ordered Zr0.5Ti0.5Fe (P4/mmm) | DFT-LDA (remark: doubtful) | near-Fermi-level density of states (DOS, window half-width ≈ 0.4 eV): 0.685 states/eV per atom
AgPdBr6 (C2/m) | rev-vdW-DF2 | near-Fermi-level density of states (DOS, window half-width ≈ 0.4 eV): 0.489 states/eV per atom
VNb2Ta3C6 (C2/m) | rev-vdW-DF2 | near-Fermi-level density of states (DOS, window half-width ≈ 0.4 eV): 0.405 states/eV per atom
SnGe3 (R3m) | WC | near-Fermi-level density of states (DOS, window half-width ≈ 0.4 eV): 0.093 states/eV per atom
L12 Pt3Ti | r2SCAN meta-GGA | near-Fermi-level density of states (DOS, window half-width ≈ 0.4 eV): 0.648 states/eV per atom
Fe6BSi2 (P31m), neutral Fe vacancy (14-fold site), 27-atom cell | DFT (PBEsol) | near-Fermi-level density of states (DOS, window half-width ≈ 0.4 eV): 0.748 states/eV per atom | spin polarization ratio near the Fermi energy: -36.25 % | net magnetic moment of the simulation cell (spin only): 32.59 μB | maximum local spin moment: 2.170 μB
Ni3Co3IrMo (P-4m2), Al incorporated on the Ni sublattice (next to 4 Co, 4 Ir and 4 Ni), 1/12 substitution | DFT (PBEsol) | near-Fermi-level density of states (DOS, window half-width ≈ 0.4 eV): 1.285 states/eV per atom | spin polarization ratio near the Fermi energy: -13.95 % | maximum local spin moment: 0.884 μB
WRuO5 (Pmma), neutral O monovacancy (next to 2 O, 1 Ru and 2 W), supercell size: 28 atoms | HSEsol | near-Fermi-level density of states (DOS, window half-width ≈ 0.4 eV): 0.134 states/eV per atom